First-principles data

* H transfer to the surface (SiH2I2* → SiHI2* + H*) on the Si-terminated TaSi2(10-12) slab with a preadsorbed Ta layer of 17.7 atoms nm⁻², 1.53 nm² cell: rev-vdW-DF2 (remark: this method missed its lab check on clean surfaces' barriers; the layer has a lower arrangement that the search missed; the surface itself rearranges; only an estimate, as no saddle converged; a reactant or product has no intact minimum; the clean surface's value is doubtful; it binds differently on the clean surface) difference in gas-referenced transition-state energy between the covered and clean surfaces (covered − clean) 0.31 eV
* monoclinic hafnium oxide, Sr_Hf-Va_O pair, on the O site with 3 Hf neighbours at a mean 2.08 Å, net spin 1 μB at charge -1 and 0 μB at charge -2: HISS (remark: such values missed their lab check) reorganisation energy λ for q = -1, starting at the q = -2 equilibrium geometry 1.08 eV, Huang-Rhys parameter for charge state -1, from the relaxed geometry of charge state -2 32, effective vibrational quantum ħΩ at charge -1 along the generalized coordinate Q between charge states -1 and -2 28 meV, reorganisation energy λ for q = -2, starting at the q = -1 equilibrium geometry 1.01 eV, Huang-Rhys parameter for charge state -2, from the relaxed geometry of charge state -1 31, effective vibrational quantum ħΩ at charge -2 along the generalized coordinate Q between charge states -1 and -2 26 meV